First-principles data

1. trigonal Ga3NPSb [No. 156], (11-20) facet, 7.5 Å slab: r2SCAN+SOC surface energy σ 0.2 J/m^2
2. KGa [Pnma], neutral He interstitial, 32-atom cell, Ga-rich: PET-OMat-S (machine-learned potential) ΔEf 0.1 eV
3. orthorhombic Sc4CuAg3O8 [No. 44]: SevenNet-0 (machine-learned potential) volume per atom 14 A^3/atom
4. Ni3GeTe2 [P63/mmc]: rVV10 theoretical Eg 0.0 eV
5. hexagonal Fe2Ge [No. 189]: PBEsol single-crystal elastic constant C13 155.8 GPa, single-crystal elastic constant C33 171.4 GPa, single-crystal elastic constant C44 80.95 GPa, maximum site-projected spin moment 2.282 Bohr magnetons, Poisson's ratio (Voigt–Reuss–Hill average) 0.362, vL (polycrystal) 5.460 km s⁻¹
6. trigonal Sn3PtS6Se2 [No. 156], P replacing Se (next to 3 Pt), 1/6 substitution: r2SCAN (remark: doubtful: it includes the strain energy of another functional's geometry) substitutional energy 0.8 eV
7. scheelite SrWO4, Sc replacing W, 1/10 substitution: PBEsol substitutional energy 5.4 eV
8. β-NaN3, O replacing N (4-fold site), 1/39 substitution: AM05 (remark: doubtful: the cell's symmetry or starting geometry may have kept it from a lower structure) theoretical largest energy gap near the Fermi level 3.577 eV, theoretical highest occupied to lowest unoccupied eigenvalue gap 0.000 eV
9. stannite Ag2ZnSnS4: PBEsol shear modulus (VRH average) 18.72 GPa, E_Hill 51.31 GPa, single-crystal elastic constant C11 77.15 GPa, single-crystal elastic constant C12 57.86 GPa, single-crystal elastic constant C13 59.54 GPa, single-crystal elastic constant C33 89.91 GPa
10. Cs2IrCl4Br2 [I4/mmm], (101) surface, 11.9 Å film: MACE-MPA-0 (machine-learned potential) surface energy σ 0.1 J/m^2
11. orthorhombic WMoS2Se2 [No. 31], Nb replacing W, 1/4 substitution: rVV10 substitutional energy -0.9 eV
12. fcc Ru, Pd substitutional, 1/27 substitution: r2SCAN lattice parameter a 3.789 Å, ⟨dNN⟩ (dopant site, 12-fold coordination) 2.716 Å, ΔV_atom/V_atom 0.333 %